Simulation summary

compound, case, functional, remark, "isotropic Sb-121 hyperfine coupling constant of the atom with the largest spin density, charge state -1 [MHz]"
"dangling-bond Si atom (neighbours: two N, one O) exchanged for Sb, near the interface of Si4O5N2 on Si(001)", 4.1 Å from interface 1 on the amorphous Si4O5N2 side, HSE06, one site in one model; this method missed its lab check, -208.2